Computed values

formula & space group & system & method & work function [eV] \\
\hline
Cu$_{3}$Ni(0 0 1) & #59 & 17.2 Å thick film & hybrid DFT (HSE06) & 4.55 \\
CoNbTi$_{2}$ & - & slab model of the (110) surface, thickness: approx. 8 Å, indexing: ordered cell, substitution: Ir for outermost Co & DFT (r2SCAN) & 4.28 \\
Cu$_{4}$Co & - & slab model of the (0001) surface, ≈10-Å-thick layer, film plane {111} in the underlying cubic frame, outermost Cu exchanged for Fe & rVV10+SOC & 5.47 \\
InRh$_{2}$Mg(1 1 0) & #225 & 6.6 Å thick film & vdW-DF3-opt1 & 4.69 \\
Cu$_{5}$Pt$_{2}$Ge(1 0 0) & #55 & 10.5 Å thick film & DFT (r2SCAN) & 4.67 \\
W2Mo3 & - & (110) film, about 9 Å thick, with Nb for the outermost Mo & DFT (r2SCAN) & 4.69 \\
Pd$_{6}$Y$_{2}$B(0001) & #166 & 18.5 Å thick film & DFT (r2SCAN) & 4.28 \\
Al$_{4}$CoIr$_{2}$(0001) & #166 & 13.3 Å thick film & hybrid DFT (HSE06) & 4.48 \\
ZnAg$_{4}$Ca$_{5}$(1 0 1) & #123 & 14.3 Å thick film & HSEsol & 3.25 \\
Pd$_{5}$Sc$_{4}$Y(1 0 1) & #123 & 9.8 Å thick film & DFT (PBEsol) & 3.70 \\
Y3Ni2Si2 & Immm & (100) surface, 10.0 Å film & hybrid DFT (HSE06) & 3.62 \\
Co$_{2}$Ge(1 0 0) & #62 & 7.4 Å thick film & hybrid DFT (HSE06) & 4.60 \\
Y$_{3}$PBi$_{2}$(10-10) & #164 & 14.6 Å thick film & N12 & 3.05 \\
In$_{2}$IrO$_{6}$(0 0 1) & #58 & 13.1 Å thick film & HISS+SOC & 5.60 \\
AlHf$_{2}$N(11-20) & #166 & 7.9 Å thick film & DFT (PBEsol) & 3.47 \\
AlZnAuSc & - & slab model of the (110) surface, thickness of about 9 Å, with substitution of the outermost Zn by Hg & WC & 3.89 \\
Ca1 Mn1 Ni1 P2 & I$\bar{4}$m2 & (100) surface, 7.5 Å thick layer & DFT (PBEsol) & 3.99 \\
Ni$_{2}$BaSi(1 0 0) & #59 & 10.0 Å thick film & DFT (PBEsol) & 2.87 \\
CuAg$_{5}$(0 1 0) & #38 & 5.6 Å thick film & DFT (r2SCAN) & 4.22 \\
AlIrRuTi(1 1 0) & #216 & 10.7 Å thick film & r2SCAN+SOC & 4.56 \\
Ta2PtPd4 & C2/m & (001) surface, 12.6 Å film & DFT (PBEsol) & 4.79 \\
NiRh$_{4}$Ir$_{4}$ & - & slab model of the (110) surface, thickness: approx. 11 Å, indexing: ordered cell, substitution: Zn for outermost Ir & DFT (r2SCAN) & 4.85 \\
ScAuSn & P63mc & (10-10) surface, 15.7 Å film & DFT (r2SCAN) & 4.62 \\
RuNbO4 & P-421m & (100) surface, 9.6 Å film & DFT (r2SCAN) & 6.31 \\